Computed values

Formula, Case, Functional, Remark, Result
methylated a-SiO2 (SiOCH model) with 2.8 Si-CH3 and 1.4 OH per nm², "reaction benzotriazole → C6H4N3* + H* (by N-H scission, opening one of the surface's Si-O bonds), 1.45 nm² cell", ωB97M-V//r²SCAN+rVV10, not checked against measurements; one patch of a glass that a learned potential made; the slab may have a lower form, reaction energy (from the separated reactants to the adsorbed products) 0.76 eV
"tungsten (110) surface, bare before adsorption, with 28.3 × 10¹⁴ F atoms/cm² adsorbed", "reaction HF(g) → F(surface) + 1/2 H2(g), 0.85 nm² cell", r²SCAN+rVV10, "this method missed its lab check; a rebuilt layer, which a real surface needn't reach", mean reaction energy (from zero up to this coverage) -0.94 eV